DFT results

At the r2SCAN level, BaN₃Cl (P2₁/m, no. 11) shows a m_e* of 1.03 m₀.